Computed values

r2SCAN+rVV10 gives a-SiLaBPOx (Si:La:B:P = 50:21:19:10) (remark: a learned potential made the glass) an average B Born effective charge Z* of 2.22 e, an average La Born effective charge Z* of 3.88 e, an average O Born effective charge Z* of -1.73 e, an average P Born effective charge Z* of 3.52 e and an average Si Born effective charge Z* of 3.25 e.
r2SCAN+rVV10 predicts that a-NbBiOx (Nb:Bi = 73:27) (remark: a learned potential made the glass) has an average Bi Born effective charge Z* of 4.63 e, an average Nb Born effective charge Z* of 6.02 e and an average O Born effective charge Z* of -2.54 e.
r2SCAN+rVV10 gives a-Hf-La-O-N (cation ratio Hf:La = 57:43, N/(N+O) = 0.28) (remark: a learned potential made the glass) an average Hf Born effective charge Z* of 4.60 e, an average La Born effective charge Z* of 4.22 e, an average N Born effective charge Z* of -3.19 e and an average O Born effective charge Z* of -2.70 e.
r2SCAN+rVV10 gives a-NbLaOx (Nb:La = 71:29) (remark: a learned potential made the glass) an average La Born effective charge Z* of 4.57 e, an average Nb Born effective charge Z* of 5.77 e and an average O Born effective charge Z* of -2.45 e.
r2SCAN+rVV10 predicts that a-HfLuAlOx (Hf:Lu:Al = 73:16:11) (remark: a learned potential made the glass) has an average Al Born effective charge Z* of 3.03 e, an average Hf Born effective charge Z* of 4.89 e, an average Lu Born effective charge Z* of 3.81 e and an average O Born effective charge Z* of -2.41 e.
r2SCAN+rVV10 gives a-Si-B-O-N (cation ratio Si:B = 66:34, N/(N+O) = 0.59) (remark: a learned potential made the glass) an average B Born effective charge Z* of 2.12 e, an average N Born effective charge Z* of -2.13 e, an average O Born effective charge Z* of -1.83 e and an average Si Born effective charge Z* of 3.23 e.
r2SCAN+rVV10 predicts that amorphous Zr38La29Hf19Nb14 oxide (remark: a learned potential made the glass) has an average Hf Born effective charge Z* of 4.98 e, an average La Born effective charge Z* of 4.32 e, an average Nb Born effective charge Z* of 5.76 e, an average O Born effective charge Z* of -2.56 e and an average Zr Born effective charge Z* of 5.09 e.
r2SCAN+rVV10 predicts that a-Y-Si-O-N (cation ratio Y:Si = 83:17, N/(N+O) = 0.43) (remark: a learned potential made the glass) has an average N Born effective charge Z* of -2.94 e, an average O Born effective charge Z* of -2.50 e, an average Si Born effective charge Z* of 2.98 e and an average Y Born effective charge Z* of 3.61 e.
r2SCAN+rVV10 gives a-LaTiOx (La:Ti = 53:47) (remark: a learned potential made the glass) an average La Born effective charge Z* of 4.29 e, an average O Born effective charge Z* of -2.52 e and an average Ti Born effective charge Z* of 4.46 e.
r2SCAN+rVV10 gives a-SnGaZnOx (Sn:Ga:Zn = 63:32:5) (remark: a learned potential made the glass) an average Ga Born effective charge Z* of 3.10 e, an average O Born effective charge Z* of -2.06 e, an average Sn Born effective charge Z* of 4.10 e and an average Zn Born effective charge Z* of 2.28 e.
r2SCAN+rVV10 gives amorphous Ti39Hf31Zr19Nb11 oxide (remark: a learned potential made the glass) an average Hf Born effective charge Z* of 5.28 e, an average Nb Born effective charge Z* of 6.05 e, an average O Born effective charge Z* of -2.54 e, an average Ti Born effective charge Z* of 4.94 e and an average Zr Born effective charge Z* of 5.31 e.
r2SCAN+rVV10 predicts that a-Ge–Si–Se (50 at.% Ge, 11 at.% Si and 39 at.% Se) (remark: a learned potential made the glass) has an average Ge Born effective charge Z* of 1.09 e, an average Se Born effective charge Z* of -1.90 e and an average Si Born effective charge Z* of 1.83 e.
r2SCAN+rVV10 gives a-TaBiOx (Ta:Bi = 59:41) (remark: a learned potential made the glass) an average Bi Born effective charge Z* of 4.41 e, an average O Born effective charge Z* of -2.58 e and an average Ta Born effective charge Z* of 6.09 e.
r2SCAN+rVV10 gives a-Zn-In-Ga-O (cation ratio Zn:In:Ga = 43:33:24) (remark: a learned potential made the glass) an average Ga Born effective charge Z* of 2.89 e, an average In Born effective charge Z* of 3.21 e, an average O Born effective charge Z* of -2.07 e and an average Zn Born effective charge Z* of 2.12 e.
r2SCAN+rVV10 gives a-B–N (74 at.% B and 26 at.% N, 2.911 g/cc) (remark: a learned potential made the glass) an average B Born effective charge Z* of 0.83 e and an average N Born effective charge Z* of -2.38 e.
r2SCAN+rVV10 predicts that amorphous gallium magnesium oxide (Mg/(Ga+Mg) = 0.05) (remark: a learned potential made the glass) has an average Ga Born effective charge Z* of 2.93 e, an average Mg Born effective charge Z* of 2.16 e and an average O Born effective charge Z* of -1.96 e.
r2SCAN+rVV10 predicts that amorphous titanium zirconium oxide (Ti0.78Zr0.22O2) (remark: a learned potential made the glass) has an average O Born effective charge Z* of -2.67 e, an average Ti Born effective charge Z* of 5.27 e and an average Zr Born effective charge Z* of 5.57 e.
r2SCAN+rVV10 gives a-AlHfOx (Al:Hf = 58:42) (remark: a learned potential made the glass) an average Al Born effective charge Z* of 2.95 e, an average Hf Born effective charge Z* of 4.74 e and an average O Born effective charge Z* of -2.16 e.
r2SCAN+rVV10 gives a-InAlSnGaOx (In:Al:Sn:Ga = 38:29:17:16) (remark: a learned potential made the glass) an average Al Born effective charge Z* of 2.87 e, an average Ga Born effective charge Z* of 2.96 e, an average In Born effective charge Z* of 3.26 e, an average O Born effective charge Z* of -2.03 e and an average Sn Born effective charge Z* of 3.99 e.
r2SCAN+rVV10 gives a-Zn-In-Ga-O (cation ratio Zn:In:Ga = 46:32:22) (remark: a learned potential made the glass) an average Ga Born effective charge Z* of 2.88 e, an average In Born effective charge Z* of 3.20 e, an average O Born effective charge Z* of -2.07 e and an average Zn Born effective charge Z* of 2.12 e.
r2SCAN+rVV10 predicts that a-TiNbSiLaOx (Ti:Nb:Si:La = 69:20:6:5) (remark: a learned potential made the glass) has an average La Born effective charge Z* of 4.54 e, an average Nb Born effective charge Z* of 6.23 e, an average O Born effective charge Z* of -2.57 e, an average Si Born effective charge Z* of 4.13 e and an average Ti Born effective charge Z* of 5.20 e.
r2SCAN+rVV10 predicts that amorphous Si50Al21La17Sr12 oxide (remark: a learned potential made the glass) has an average Al Born effective charge Z* of 2.73 e, an average La Born effective charge Z* of 3.87 e, an average O Born effective charge Z* of -1.83 e, an average Si Born effective charge Z* of 3.18 e and an average Sr Born effective charge Z* of 2.47 e.
r2SCAN+rVV10 predicts that a-ZrTaOx (Zr:Ta = 64:36) (remark: a learned potential made the glass) has an average O Born effective charge Z* of -2.56 e, an average Ta Born effective charge Z* of 6.01 e and an average Zr Born effective charge Z* of 5.30 e.
r2SCAN+rVV10 predicts that a-TiAlOx (Ti:Al = 73:27) (remark: a learned potential made the glass) has an average Al Born effective charge Z* of 3.28 e, an average O Born effective charge Z* of -2.45 e and an average Ti Born effective charge Z* of 5.04 e.